Calculated properties

crystal	symmetry	functional	volume [Å³/atom]
Sn<sub>2</sub>In<sub>3</sub>PdAg<sub>2</sub>Cu<sub>4</sub>	Pm	PET-MAD-S 1.6 (machine-learned potential)	19.4
hafnium titanium palladium phosphide (Hf<sub>2</sub>TiPd<sub>4</sub>P<sub>4</sub>)	Pm	r2SCAN meta-GGA	16.1